According to r²SCAN+rVV10, CsMgSb [P63/mmc] has a magnetic moment per atom of 0.0 μB per atom.